| Crystal | Case | Method | Remark | Vacuum-level shift on going from the negatively to the positively polarised face [eV] |
|---|---|---|---|---|
| Pca2_1 ZrO₂ (011) slab in vacuum (8 cation layers) | polar axis c, with 4 H2O taken up on each face per 38 Å² cell | LDA on r2SCAN+rVV10 geometries | not checked against measurements; some molecules are loosely bound and turn easily; sensitive to the arrangement of H | -0.68 |
| a free-standing (011) film of 8 cation layers cut from polar orthorhombic (Pca21) HfO2 | polar axis c, with 1 × (O²⁻ added on the positive face and O²⁻ taken off on the negative face) per 37 Å² cell | LDA on r2SCAN+rVV10 geometries | not checked against measurements; it may have no barrier to the lower form; only metastable | 1.52 |
| a free-standing (011) film of 8 cation layers cut from polar orthorhombic (Pca21) Hf0.5Zr0.5O2 | polar axis c, Hf and Zr in alternate planes, at +1.5% biaxial strain, with 1 × (OH⁻ added on the positive face and H⁺ added on the negative face) per 39 Å² cell | r2SCAN+rVV10 | not checked against measurements; sensitive to the arrangement of H | 1.45 |